## clean InP (111)A substrate with the (2×2) surface structure, neutral Sb atom on P's site, periodic surface cell, 1.80 nm²
r2SCAN+rVV10 results
remark: this method missed its lab check
E_seg(L6→L2, fourfold), negative for favourable segregation: -0.32 eV
E_seg(L6→L2, threefold), negative for favourable segregation: -0.62 eV
ΔE_seg (L6 → L4), <0 favourable: -0.13 eV